hybrid DFT (HSE06) predicts that the point defect V_As in ZB GaAs (charge +2, spin 1/2, about C3v symmetry, nucleus: As with 4 Ga at 2.45 to 2.46 Å, 6.02 Å from the atom with the most spin, mean of 3 alike) (remark: this charge is never the stable one; rough, as it's sensitive to the k-mesh) has a ⁷⁵As NQCC of 13.3 MHz and a η_Q of 0.07. r2SCAN on HSE06 geometries gives the As_Si-B_Si complex in low quartz (SiO2) (charge +1, spin 1/2, about C1 symmetry, nucleus: As with 4 O at 1.66 to 1.68 Å, part of the defect, 3.92 Å from the atom with the most spin) (remark: HSE06, which gave the structure, may spread the hole too far) a ⁷⁵As NQCC of -35.1 MHz and a ∫(ρ↑ − ρ↓) dV over the atom's Voronoi cell of -0.001 electrons.